Q: What does PBE0-D3(BJ) give for the gas-phase reaction Hf(NEtMe)(OMe)3 → HfH(OMe)3 + MeN=CHMe (remark: not checked against measurements)?
A: The heat of reaction at 298 K (ΔH, negative if exothermic) is 173.2 kJ/mol and the reaction entropy ΔSr (298 K, 1 bar) is 160 J/(mol K).

Task: estimate the PBEsol (partly with r2SCAN force constants) + T-matrix and Boltzmann transport result for a vacant Zr lattice site in monoclinic ZrO2 (q = -4, defect density 1×10²⁰ cm⁻³, without phonon-carrier scattering, orientational average) (remark: the same calculation in r2SCAN missed its lab check on dopants that give free carriers; the defect's scattering is probably a little low; the change in the bonds probably reaches beyond the atoms calculated; the host's anharmonic force constants fit less well than usual; a lower structure may have been missed; this charge state may not be the stable one).
Answer: lattice thermal conductivity κL at 200 K 9.18 W/mK, lattice thermal conductivity κL at 400 K 5.79 W/mK and lattice thermal conductivity κL at 600 K 4.41 W/mK

Q: What does B2GP-PLYP-D3(BJ)//ωB97X-D3(BJ) give for Cl atom loss from gaseous SiCl2(OSiH3) to form SiCl(OSiH3) (remark: not checked against measurements)?
A: The bond dissociation energy at 0 K is 2.77 eV.

Task: estimate the CCSD(T)//ωB97X-D3(BJ) result for the gas-phase dissociative ionization e⁻ + AlMe(AsH3) → AlMe⁺ + AsH3 + 2 e⁻ (remark: not checked against measurements).
Answer: thermodynamic energy threshold E_thr at 0 K 7.90 eV

Q: What does r2SCAN+rVV10 give for vacancy-compensated Ba-doped ZrO2 (monoclinic, P21/c) with 3.12% Ba on cation sites and 1.56% vacancies on O sites (+2% biaxial strain relative to the polar phase's (001) plane, lowest-energy orientation for this phase, one Zr31BaO63 SQS cell)?
A: The mean BEC of Ba is 2.91 e, the mean BEC of Zr is 5.29 e and the mean BEC of O is -2.65 e.

Task: estimate the ωB97M-V//r2SCAN+rVV10 result for the etch step *HfCl2 + *O + HF(g) + H2O(g) → *HfCl2-F + *O-H + H2O(g) (HF splitting its H-F bond over HfCl2 and O, with H2O as the proton's relay) on chlorinated m-HfO2(-111), terminal Cl 2.3 nm⁻², bridging Cl 6.9 nm⁻² (at a site where one Hf atom starts bonded to O at 1.98, O at 2.03, O at 2.06, O at 2.17, O at 2.31, Cl at 2.42, Cl at 2.73 Å, 1.31 nm² cell) (remark: not checked against measurements; a barrierless path may exist; a better way to the gas may need less; a higher saddle may lie on the way; includes the strain of a crowded layer).
Answer: overall barrier including desorption (largest rise from any state to a later one) 1.86 eV

Q: What does r2SCAN+rVV10 give for the reaction Si-H* + AlMe2(OiPr) → Si-AlMe(OiPr)* + CH4 (ligand exchange on a hydrogen-ended surface) on Si(100)-2×1 with both atoms of every dimer capped by a single H (surface cell area 1.18 nm²)?
A: The Al–Si distance for the bond formed in the reaction, in the product is 2.45 Å.

Q: What does transition-state theory with Eckart tunneling on ωB97M-V//ωB97X-D3(BJ) give for the gas-phase oxidative addition Pt(CH3)2(cod) + H2O → PtH(CH3)2(cod)(OH) (cod: 1,5-cyclooctadiene) (remark: this method missed its lab check on rates; may be far slower at low pressure)?
A: The base-10 logarithm of the high-pressure-limit probability of reaction per collision at 100 °C is -31.1, the base-10 logarithm of the high-pressure-limit probability of reaction per collision at 200 °C is -25.5, the base-10 logarithm of the high-pressure-limit probability of reaction per collision at 300 °C is -21.8 and the base-10 logarithm of the high-pressure-limit probability of reaction per collision at 400 °C is -19.1.

Task: estimate the HSE06 result for a Si dangling bond (backed by three C) with added H near the interface of nitrided SiO2 on the polar faces of 4H-SiC (0.7 Å into the 4H-SiC from interface 1, the Si face, (0001), of 4H-SiC against nitrided SiO2) (remark: one site in one model; shallow levels aren't counted; a lower structure may be missing).
Answer: stable charge state q for all Fermi levels in the 4H-SiC gap 0.00 e

Task: estimate the PBEsol result for the band of the O-H stretch of hydrogen-bonded OH bonded to Si (the lower in wavenumber of 2 such; one mode per cell) at the reacting site after the step O-H* + Mo(NtBu)2(NMe2)2 → O-Mo(NtBu)2(NMe2)* + HNMe2 on SiO2(101) (α-cristobalite, 4.9 single silanols/nm²) (1.6 nm² supercell) (remark: not checked against measurements; the product may have lower forms).
Answer: integrated IR absorption intensity per cell, polarised along the surface normal 580 km/mol

Task: estimate the DD-PBE0 result for an interstitial O2 molecule in amorphous In-Ga-Zn oxide (In:Ga:Zn = 2:3:1) (at a site beside a void where it rests at charge 0 as a triplet O2 molecule, with O bonded to In at 2.53 Å, and O bonded to no metal, Fermi level at the conduction band minimum, against O2 gas) (remark: a learned potential made the glass; not checked against measurements, and a related check on crystals missed; without dispersion; one site in one model).
Answer: energy required to form the defect in charge state 0 0.99 eV, energy required to form the defect in charge state -1 -0.39 eV and energy required to form the defect in charge state -2 -1.42 eV

Task: estimate the PBEsol ΔSCF on r2SCAN geometries result for a complex of a germanium vacancy defect and germanium-site arsenic in rutile GeO2 (charge -3, atom: O with 1 As at 1.71 Å and 1 Ge at 1.81 Å, 1.7 Å from the defect) (remark: such values missed their lab check).
Answer: O 1s core-level shift relative to the perfect crystal -1.74 eV